* amorphous HfO2 (6.7 F nm⁻²), ligand transfer F* + AlCl(CH3)2 → CH3* + AlFCl(CH3), which hands CH3 to a top Hf atom (originally bonded to 5 F and 1 O), 1.19 nm² surface cell: ωB97M-V//r2SCAN+rVV10 (remark: r2SCAN+rVV10 missed its lab check on barriers; one patch of a glass that a learned potential made; the barrier may be largely the molecule's release from another site; the surface is metastable, as it has a lower form) intrinsic activation energy (relative to the adsorbed reactant) 0.86 eV, transition-state energy relative to the separated reactants -1.06 eV, reverse activation barrier relative to the adsorbed products 0.30 eV, largest cumulative energy rise from any state to a later one on the reaction and desorption pathway 2.23 eV
* hydroxylated low-quartz SiO2(0001) with 9.7 geminal Si-OH per nm², etch step (*O)SiF3 + HF(g) → *OH + SiF4(g) (HF breaking the last Si-O back bond, with a neighbouring group of the surface as the proton's relay; once the site has reacted with 1 HF), 1.44 nm² surface cell: r2SCAN+rVV10 (remark: this method missed its lab check on barriers; a higher saddle may lie on the way) intrinsic activation energy (relative to the adsorbed reactant) 0.99 eV, transition-state energy relative to the separated reactants 0.37 eV, reverse activation barrier relative to the adsorbed products 1.04 eV
* anatase TiO2(001) surface hydroxylated with 4.7 singly coordinated (terminal) OH per nm², reaction O-H* + (O)2TiCl2* → (O)3TiCl* + HCl (later ligand exchange; following O-H* + TiCl4 → O-TiCl3* + HCl and then O-H* + O-TiCl3* → (O)2TiCl2* + HCl; the grafted Ti is bonded to two O of the surface), 1.28 nm² surface cell: HSE06-D3(BJ)//r2SCAN+rVV10 (remark: r2SCAN+rVV10 missed its lab check on barriers; may be largely strain) activation energy 1.22 eV, E_a,rev (from an intermediate) 0.54 eV
* bare α-MoO3(010), ligand transfer O* + SO2Cl2 → O-SO2Cl* + Cl*, which hands Cl to a top Mo atom (originally bonded to 6 O), 1.29 nm² cell: rev-vdW-DF2//r2SCAN+rVV10 (remark: not checked against measurements; a lower path may exist; the slab may be too thin) intrinsic activation energy (relative to the adsorbed reactant) 2.30 eV, transition-state energy relative to the separated reactants 2.03 eV, activation barrier in the reverse direction 1.46 eV, overall barrier height, max(E_j − E_i) for state j after state i 2.30 eV
* β-Si3N4(0001) with mixed OH/NH termination (6.0 and 6.0 groups per nm², respectively), reaction O-H* + Mo(C6H6)2 → O-Mo(C6H6)(C6H6·H)*, 1.50 nm² supercell: HSE06-D3(BJ)//r2SCAN+rVV10 (remark: r2SCAN+rVV10 missed its lab check on barriers; a lower path may exist; the slab has a lower form) E_a from the adsorbed state 1.66 eV
* amorphous Al2O3 with 7.2 OH per nm², reaction O-H* + Si2H6 → O-SiH3* + SiH4, 1.11 nm² cell: ωB97M-V//r2SCAN+rVV10 (remark: r2SCAN+rVV10 missed its lab check on barriers; includes a surface proton's move; one patch of a glass that a learned potential made; other bonds change too; the slab has a lower form) E_a from the adsorbed state 1.03 eV
* W(110) bearing 5.3 terrace Cl per nm², etch step *WO2 + *Cl → WO2Cl(g) (the W is an adatom, and takes Cl from the terrace), 1.13 nm² surface cell: r2SCAN+rVV10 (remark: not checked against measurements) activation energy 0.73 eV, reverse activation barrier relative to the adsorbed products 0.67 eV
* Cu (111), bare, reaction CoCp2 → C10H9Co* + H* (by C-H scission; CoCp2 = bis(cyclopentadienyl)cobalt), 0.88 nm² supercell: r2SCAN+rVV10 (remark: this method missed its lab check on barriers) E_a from the adsorbed state 1.01 eV, transition-state energy relative to the separated reactants -0.13 eV
* (100) silicon with a 2×1 dimer reconstruction and every dimer atom singly H-terminated, etch step (*Si)2(*SiH)Si(CH3) + HF(g) → (*Si)2SiF(CH3) + *SiH2 (HF breaking the Si-Si dimer bond), 1.18 nm² surface cell: r2SCAN+rVV10 (remark: this method missed its lab check on barriers) energy barrier from the adsorbed reactants to the transition state 1.56 eV, transition-state energy relative to the separated reactants 1.36 eV, backward activation energy E_a,b 2.56 eV
* NiAl(110), terrace coverage 9.7 F/nm², etch step *AlF2 + *F → AlF3(g) (the Al is an adatom, and takes F from the terrace), 0.92 nm² surface cell: rev-vdW-DF2//r2SCAN+rVV10 (remark: not checked against measurements; other bonds change too) E_TS − E_IS 0.10 eV, reverse activation barrier relative to the adsorbed products 0.28 eV, largest cumulative energy rise from any state to a later one on the reaction and desorption pathway 1.88 eV
* hydroxylated bixbyite In2O3(111), with 3.4 bridging OH per nm², reaction O-H* + SnMe4 → O-SnMe3* + CH4 (first ligand exchange), 1.78 nm² cell: rev-vdW-DF2//r2SCAN+rVV10 (remark: r2SCAN+rVV10 missed its lab check on barriers) activation barrier from the adsorbed state 1.14 eV, transition-state energy relative to the separated reactants 0.59 eV, E_a,rev (from adsorbed products) 1.44 eV, max(E_j − E_i) over all states i and later states j of the reaction path, including the desorbed state 1.14 eV
* AlN(10-10) with adsorbed NH2 (one per top Al) and H (one per top N), reaction N-AlEt2* + N2H4 → N-AlEt(NHNH2)* + C2H6 (co-reactant's ligand exchange; following N-H* + AlEt3 → N-AlEt2* + C2H6; the grafted Al is bonded to one N and one NH2 of the surface), 0.93 nm² surface cell: HSE06-D3(BJ)//r2SCAN+rVV10 (remark: r2SCAN+rVV10 missed its lab check on barriers) activation barrier from the adsorbed state 1.49 eV, transition-state energy relative to the separated reactants 0.96 eV, E_a,rev (from adsorbed products) 2.03 eV
* (100) surface of Si0.5Ge0.5 in the 2×1 reconstruction with one H at each end of every dimer, etch step (*Ge)2(*SiH)Ge(OH) + H2O(g) → (*Ge)(*SiH)Ge(OH)2 + *GeH (H2O breaking the Ge-Ge back bond), 1.22 nm² surface cell: HSE06-D3(BJ)//r2SCAN+rVV10 with a ωB97M-V cluster correction (remark: r2SCAN+rVV10 missed its lab check on barriers; one random arrangement of the alloy) energy barrier from the adsorbed reactants to the transition state 1.80 eV, transition-state energy relative to the separated reactants 1.33 eV, backward activation energy E_a,b 0.95 eV
* otherwise adsorbate-free GaN(11-20) surface, reaction H2(g) + Cl* → H* + HCl(g) (exchange with a surface group; the molecule's H atom bonds to the surface group's Cl atom, and the rest of the molecule stays on the surface) at a surface Ga atom, H on an adjacent N, 1.14 nm² surface cell: ωB97M-V//r2SCAN+rVV10 (remark: not checked against measurements; the saddle covers only part of the step) activation barrier from the adsorbed state 1.31 eV, transition-state energy relative to the separated reactants 1.10 eV, E_a,rev (from an intermediate) 0.87 eV, max(E_j − E_i) over all states i and later states j of the reaction path, including the desorbed state 1.37 eV
* H-terminated 4H-SiC(000-1), reaction CH3(g) + H* → CH4(g) (abstraction by a radical) at a surface C atom, 0.98 nm² surface cell: ωB97M-V//r2SCAN+rVV10 (remark: r2SCAN+rVV10 missed its lab check on barriers) activation barrier from the adsorbed state 0.47 eV, transition-state energy relative to the separated reactants 0.35 eV, E_a,rev (from adsorbed products) 0.71 eV, max(E_j − E_i) over all states i and later states j of the reaction path, including the desorbed state 0.47 eV
* sp²-bonded amorphous BN, reaction B-N + NH3 → B-NH2 + H-N of one molecule with one B-N bond, one bond chosen as representative, 1.5 Å long, coordination 3 N at the attacked B and 3 B at the leaving N, angles to the bond at that N 114° and 115°: r2SCAN+rVV10 (remark: barely checked against measurements; the glass is a bond-switching model; other bonds change too; probably about 0.2 eV too low, to judge by coupled cluster on molecules; the highest of 2 saddles; includes the molecule's move from another atom, where it may react more easily) transition-state energy above the molecule's lowest state beside the bond 1.77 eV
* RuAl(110) with 1.0 F per nm² on its terrace, etch step *AlF2 + *F → AlF3(g) (the Al is an adatom, and takes F from the terrace), 1.00 nm² cell: rev-vdW-DF2//r2SCAN+rVV10 (remark: not checked against measurements; its electronic state is in doubt; r2SCAN+rVV10's magnetism here may be an artefact) activation energy 0.19 eV, reverse activation barrier relative to the adsorbed products 0.65 eV, largest cumulative energy rise from any state to a later one on the reaction and desorption pathway 1.63 eV
* fluorinated β-Ga2O3(010), with 11.6 F per nm², ligand transfer F* + Al(C2H5)3 → C2H5* + AlF(C2H5)2, which hands C2H5 to a top Ga atom (originally bonded to 3 F and 2 O), 1.37 nm² cell: HSE06-D3(BJ)//r2SCAN+rVV10 (remark: r2SCAN+rVV10 missed its lab check on barriers; a ligand has nearly transferred in the adsorbed state; the saddle may be that of another motion; the surface is metastable, as it has a lower form) intrinsic activation energy (relative to the adsorbed reactant) 0.31 eV
* Si(001)-2x1:H containing one surface As atom, placed at the closest like site that is not a bonded neighbour of the reaction site, reaction H* + H* → H2(g) (recombinative desorption) at the two atoms of one dimer (Si-H and Si-H), hydrogen-free arsenic atom, 2.36 nm² lateral cell: rev-vdW-DF2//r2SCAN+rVV10 (remark: r2SCAN+rVV10 missed its lab check on barriers) activation energy 2.51 eV, E_a,rev (from adsorbed products) 0.62 eV
* amorphous CaMgSi2O6, reaction Ca-O + H2O → Ca-OH + H-O of one molecule with one Ca-O bond, at one 2.27 Å bond picked as typical, with the attacked Ca bonded to 6 O, and the leaving O to 1 Si and 2 Ca at angles of 117° and 135° to the bond: rev-vdW-DF2 on r2SCAN+rVV10 geometries (remark: barely checked against measurements; a learned potential made the glass; other bonds change too; probably about 0.2 eV too low, to judge by coupled cluster on molecules; the search is unsure in glasses with a metal; includes the molecule's move from another atom, where it may react more easily; the attacked bond doesn't fully break) transition-state energy above the molecule's lowest state beside the bond 1.95 eV
* otherwise clean Ge(001)-2×1, with one Sb atom as the first atom's partner in its dimer, reaction Cl* + H* → HCl(g) (recombinative desorption) at neighbouring atoms of two dimers in one row (Ge-Cl and Ge-H), 2.56 nm² cell: HSE06-D3(BJ)//r2SCAN+rVV10 (remark: r2SCAN+rVV10 missed its lab check on barriers; no saddle was found) activation energy 2.01 eV
* clean (2×1)-reconstructed Ge0.875Sn0.125(001) under −1.9% epitaxial strain, matched to Ge, reaction SiH2Cl2(g) → SiHCl2* + H* (dissociative adsorption) at the two atoms of one dimer (bare Ge and bare Ge), 2.56 nm² surface cell: rev-vdW-DF2//r2SCAN+rVV10 (remark: r2SCAN+rVV10 missed its lab check on barriers; one random arrangement of the alloy) activation barrier from the adsorbed state 0.59 eV, transition-state energy relative to the separated reactants 0.25 eV, ΔE‡_rev 1.53 eV, overall kinetic barrier (largest cumulative energy climb between any state and a later one) 0.59 eV
* otherwise clean Si(001)-2×1, with one P atom in the nearest like top site that isn't bonded to the site, reaction Cl* + H* → HCl(g) (recombinative desorption) at the two atoms of one dimer (Si-Cl and Si-H), 2.36 nm² cell: HSE06-D3(BJ)//r2SCAN+rVV10 (remark: r2SCAN+rVV10 missed its lab check on barriers; no saddle was found) activation energy 2.88 eV
* wurtzite CoO(0001) with 5.7 bridging OH per nm² (a model of cobalt's native oxide), reaction C6H6N* + H2O → aniline + OH* at a full inhibitor layer of aniline (bound by aniline + OH* → C6H6N* + H2O; 3.6 per nm²), 1.40 nm² cell: rev-vdW-DF2//r2SCAN+rVV10 (remark: r2SCAN+rVV10 missed its lab check on layers' densities and losses; includes a rearrangement of the surface; this method nearly closes the oxide's gap) E_a from the adsorbed state 0.25 eV
* hydroxylated monoclinic ZrO2(-111), with 4.5 bridging OH per nm², reaction (O)2Zr(NEtMe)2* + H2O → (O)2Zr(NEtMe)(OH)* + HNEtMe (co-reactant's ligand exchange; following O-H* + Zr(NEtMe)4 → O-Zr(NEtMe)3* + HNEtMe and then O-H* + O-Zr(NEtMe)3* → (O)2Zr(NEtMe)2* + HNEtMe; the grafted Zr is bonded to four O of the surface), 1.33 nm² cell: HSE06-D3(BJ)//r2SCAN+rVV10 (remark: r2SCAN+rVV10 missed its lab check on barriers; the reference surface relaxed to a lower form) activation barrier from an intermediate 0.30 eV, transition-state energy relative to the separated reactants -1.12 eV, E_a,rev (from an intermediate) 0.34 eV, max(E_j − E_i) over all states i and later states j of the reaction path, including the desorbed state 2.28 eV
* OH-terminated amorphous InGaZnO4 (6.9 OH/nm²), reaction O-H* + Hf(NMe2)4 → O-Hf(NMe2)3* + HNMe2 (first ligand exchange), 1.16 nm² surface cell: RPBE//r2SCAN+rVV10 (remark: r2SCAN+rVV10 missed its lab check on barriers; a barrierless path may exist; a higher saddle may lie on the way; a lower path may exist; a more strongly bound state lies off this path; one patch of a glass that a learned potential made) activation barrier from the adsorbed state -0.78 eV
* bare TiN(100) surface, reaction Ru(chd)(CO)3 → C9H7O3Ru* + H* (by C-H scission, on the surface's metal atoms; Ru(chd)(CO)3 = tricarbonyl(1,3-cyclohexadiene)ruthenium) at a full inhibitor layer of pyridine (bound by pyridine → C5H4N* + ½ H2; 4.5 per nm²), 1.78 nm² supercell: r2SCAN+rVV10 (remark: not checked against measurements; from a constrained structure, not a true saddle; its electronic state is in doubt) E_a from the adsorbed state 3.65 eV
* amorphous phase of Ta2O5, reaction Ta-O + NH3 → Ta-NH2 + H-O of one molecule with one Ta-O bond, for one 2.04 Å Ta–O bond chosen for its low-energy transition state, attacked Ta coordinated by 6 O, leaving O by 2 Ta, Ta–O–Ta angle 159°: rev-vdW-DF2 on r2SCAN+rVV10 geometries (remark: barely checked against measurements; a learned potential made the glass; other bonds change too; probably about 0.2 eV too low, to judge by coupled cluster on molecules; the search is unsure in glasses with a metal; the attacked bond doesn't fully break; a higher saddle may lie on the way) transition-state energy above the molecule's lowest state beside the bond 0.68 eV
* (001)-(2×1) surface of Ge, clean away from the reaction site, reaction H* + H* → H2(g) (recombinative desorption) at neighbouring atoms of two dimers in one row (Ge-H and Sn-H), 2.56 nm² surface cell: r2SCAN+rVV10 (remark: this method missed its lab check on barriers) activation energy 1.23 eV, E_a,rev (from adsorbed products) 0.58 eV
* fluorinated (10-10) facet of wurtzite-phase ZnO carrying 11.9 F per square nanometre, ligand transfer F* + BBr3 → Br* + BFBr2, which hands Br to a top Zn atom (originally bonded to 4 F and 1 O), 1.34 nm² surface cell: r2SCAN+rVV10 (remark: this method missed its lab check on barriers; a barrierless path may exist; a higher saddle may lie on the way; much of the barrier may be the way back from a partly reacted state; the barrier may be largely the molecule's release from another site; the surface is metastable, as it has a lower form) intrinsic activation energy (relative to the adsorbed reactant) 0.65 eV, transition-state energy relative to the separated reactants -0.49 eV, reverse activation barrier relative to the adsorbed products 2.04 eV, largest cumulative energy rise from any state to a later one on the reaction and desorption pathway 1.13 eV
* Pt(111), with a quarter layer of O in fcc hollows (2×2), reaction Ru(dmbd)(CO)3 → Ru(dmbd)(CO)2* + CO* (dissociative adsorption; dmbd = 2,3-dimethylbutadiene), 1.07 nm² surface cell: rev-vdW-DF2//r2SCAN+rVV10 (remark: r2SCAN+rVV10 missed its lab check on barriers; a barrierless path may exist) activation barrier from the adsorbed state 0.31 eV, transition-state energy relative to the separated reactants -0.92 eV, ΔE‡_rev 0.81 eV, overall kinetic barrier (largest cumulative energy climb between any state and a later one) 0.31 eV
* bare GaAs(110) surface, etch step Cl2(g) → Cl (on 1 As) + Cl (on 1 Ga) (Cl2 breaking its Cl-Cl bond), 1.35 nm² surface cell: RPBE//r2SCAN+rVV10 (remark: not checked against measurements; a barrierless path may exist) E_TS − E_IS 0.13 eV, transition-state energy relative to the separated reactants -0.09 eV, activation barrier in the reverse direction 1.98 eV